{"compound": "Y2IrAl4Ge2", "space_group": "I4/mmm", "method": "r2SCAN meta-GGA", "Drude plasma energy [eV]": 3.2, "⟨v_F²⟩^(1/2) [×10⁶ m/s]": 0.59, "N_↑(EF) + N_↓(EF) [per eV per atom]": 0.22, "electron-phonon coupling strength": 0.23, "electron-phonon coupling parameter for transport": 0.25, "median phonon energy weighted by α_tr²F(ω)/ω [meV]": 17}
{"compound": "SrNi₂Si", "space_group": "Pmmn", "method": "r2SCAN meta-GGA", "plasma frequency along the a axis [eV]": 4.9, "plasma frequency along the b axis [eV]": 4.9, "ωp (E ∥ c) [eV]": 1.1}
{"compound": "Ti₇TaC₈", "space_group": "Fm3̄m", "method": "PBEsol with spin–orbit coupling", "Drude plasma energy [eV]": 4.3, "⟨v_F²⟩^(1/2) [×10⁶ m/s]": 0.61, "N_↑(EF) + N_↓(EF) [per eV per atom]": 0.19, "electron-phonon coupling strength": 0.29, "electron-phonon coupling parameter for transport": 0.33, "median phonon energy weighted by α_tr²F(ω)/ω [meV]": 66}
{"compound": "SrPt₂Si", "space_group": "P6₂22", "method": "r2SCAN meta-GGA", "Drude plasma energy [eV]": 2.8, "⟨v_F²⟩^(1/2) [×10⁶ m/s]": 0.38, "N_↑(EF) + N_↓(EF) [per eV per atom]": 0.41, "electron-phonon coupling strength": 0.44, "electron-phonon coupling parameter for transport": 0.45, "median phonon energy weighted by α_tr²F(ω)/ω [meV]": 11}
{"compound": "Pd₅Au₂In", "space_group": "I4/mmm", "method": "r2SCAN meta-GGA", "Drude plasma energy [eV]": 4.3, "⟨v_F²⟩^(1/2) [×10⁶ m/s]": 0.51, "N_↑(EF) + N_↓(EF) [per eV per atom]": 0.43, "electron-phonon coupling strength": 0.16, "electron-phonon coupling parameter for transport": 0.14, "median phonon energy weighted by α_tr²F(ω)/ω [meV]": 12}
{"compound": "Ti₅Ru₄Zn", "space_group": "P4/mmm", "method": "r2SCAN meta-GGA", "Drude plasma energy [eV]": 2.7, "⟨v_F²⟩^(1/2) [×10⁶ m/s]": 0.42, "N_↑(EF) + N_↓(EF) [per eV per atom]": 0.23, "electron-phonon coupling strength": 0.13, "electron-phonon coupling parameter for transport": 0.12, "median phonon energy weighted by α_tr²F(ω)/ω [meV]": 26}
{"compound": "La₃Mg₂Ag₃In", "space_group": "Amm2", "method": "r2SCAN meta-GGA", "Drude plasma energy [eV]": 3.0, "⟨v_F²⟩^(1/2) [×10⁶ m/s]": 0.31, "logarithmic average phonon frequency ω_log [meV]": 8.4, "Allen–Dynes root-mean-square phonon frequency ω2 [meV]": 11, "Eliashberg function moment 2∫ω α²F(ω) dω [meV²]": 77, "median phonon energy weighted by α²F(ω)/ω [meV]": 8.1}
{"compound": "La2IrIn8", "space_group": "P4/mmm", "method": "PBEsol with spin–orbit coupling", "Drude plasma energy [eV]": 4.3, "⟨v_F²⟩^(1/2) [×10⁶ m/s]": 0.64, "N_↑(EF) + N_↓(EF) [per eV per atom]": 0.42, "electron-phonon coupling strength": 0.37, "electron-phonon coupling parameter for transport": 0.37, "median phonon energy weighted by α_tr²F(ω)/ω [meV]": 10}